Calculated properties

| formula | space group | method | result |
|---|---|---|---|
| CuZn2WO6 | P1 | DFT-r2SCAN | G 50.0 GPa; elastic modulus 130 GPa; Poisson ratio 0.30; volumetric mass density 7.15 g/cm3; bulk modulus −V(∂P/∂V) 74.4 GPa; universal anisotropy index A^U 3.4 |
| S2O5F2 | P-421c | r2SCAN+rVV10 | ΔE(VB1–VB2) 0.00 eV |
| orthorhombic CoSnTb | Pnma, no. 62 | DFT-r2SCAN | per-atom electron population of the occupied Tb(5d) states 2.3; band center ε_5d − E_F of occupied Tb states -2.18 eV; per-atom electron population of the occupied Co(3d) states 7.8; band center ε_3d − E_F of occupied Co states -2.18 eV; per-atom electron population of the occupied Sn(5s) states 1.3; band center ε_5s − E_F of occupied Sn states -7.93 eV |
| orthorhombic C2Hf4Pd | Cmcm, no. 63 | DFT-r2SCAN | L* value 72; a* (CIELAB colour) 4; b* (CIELAB color) 5; CIELAB chroma 6 |
| FrBS2 | R-3c | r2SCAN+rVV10 | volume 31.2 Å3/atom |
| CuCd3Cl8 | C2/m | r2SCAN+rVV10 shifted to the HSE06 gap | calculated absorption onset energy minus bandgap 0.57 eV; direct absorption onset at α = 10 μm⁻¹ 3.34 eV; α_dir(589 nm) 0.00 per μm; ideal solar cell efficiency for a 0.5 μm thick absorber with direct absorption only 4.1 % |
| orthorhombic AuLuPbS3 | Cmcm, no. 63 | DFT-r2SCAN | ΔE(VB1–VB2) 0.30 eV |
| orthorhombic Ca2Cl6Mn | Pnnm, no. 58 | r2SCAN+U+rVV10 | mean combined spin moment of each Mn atom and the polarization it induces 5 μB |
| monoclinic C11H16ClN5O2 | Cc, no. 9 | r2SCAN+rVV10 | average QTAIM charge of C 0.74 e; average QTAIM charge of H 0.05 e; average QTAIM charge of O -1.12 e; average QTAIM charge of N -1.28 e; average QTAIM charge of Cl -0.23 e |
| monoclinic C6H8CuN10O2 | P21/c, no. 14 | r2SCAN+rVV10 | magnetic moment per atom 0.04 μB/atom |
| Ba6Ni2In | Immm | DFT-r2SCAN | formation enthalpy -0.08 eV atom⁻¹ |
| tetragonal MnNiO6Ta | P42nm, no. 102 | r2SCAN+SOC | orbital moment per Ni atom (M ∥ c) 0.050 μB; orbital moment per Mn atom (M ∥ c) -0.017 μB; orbital moment per Ta atom (M ∥ c) -0.003 μB; m_orb(Ni) for M ∥ a 0.037 μB; m_orb(Mn) for M ∥ a -0.019 μB; m_orb(Ta) for M ∥ a -0.005 μB |
| tetragonal La2NiPt4Si3 | P-4m2, no. 115 | DFT-r2SCAN | per-atom electron population of the occupied La(5d) states 2.2; band center ε_5d − E_F of occupied La states -2.94 eV; per-atom electron population of the occupied La(4f) states 0.2; band center ε_4f − E_F of occupied La states -2.28 eV; per-atom electron population of the occupied Ni(3d) states 8.9; band center ε_3d − E_F of occupied Ni states -1.38 eV |
| tetragonal Ba2CuGe4Zn3 | P-4m2, no. 115 | DFT-r2SCAN | optical dielectric constant (real part, 633 nm) 5.1; imaginary relative permittivity (2nk) at 633 nm 14 |
| tetragonal Cs4Se5U | I4, no. 79 | DFT-HSE06 | calculated E_gap 1.76 eV |
| monoclinic AlO8VW2 | P2/c, no. 13 | r2SCAN+U | m_e* (DOS) 4.4 m_0; 300 K effective density of conduction-band states N_C 2.3e+20 per cm³; E(next same-spin CB) − E(lowest CB) 0.00 eV; hole effective mass 6.1 m_0; valence band DOS mass 7.7 m_0; effective valence band density of states (300 K) 5.3e+20 per cm³ |